According to r2SCAN+rVV10, initially bare hexagonal La2O3(0001), after adsorbing 0.8 HCl per nm² (1.20 nm² cell) (remark: from a provisional projection) has a mean ICOHP of the intact La–O back bonds before modification, for surface La bonded to 1 Cl of the added atoms of -3.24 eV and a mean ICOHP per intact La–O back bond in the modified surface, surface La carrying 1 added Cl of -2.90 eV.
At the r2SCAN+rVV10 level, rearranged fluorinated wurtzite ZnO(10-10) with surface F, after HF adsorption to a coverage of 4.5 nm⁻² (lateral cell area of 1.34 nm²) (remark: a rebuilt layer, which a real surface needn't reach; from a provisional projection) shows an average ICOHP of uncleaved zinc–oxygen back bonds before the surface is modified (raised surface Zn with 1 added F attached) of -2.19 eV and a mean ICOHP of unbroken Zn–O backbonds after surface modification (lifted surface Zn bound to 1 added F) of -1.69 eV.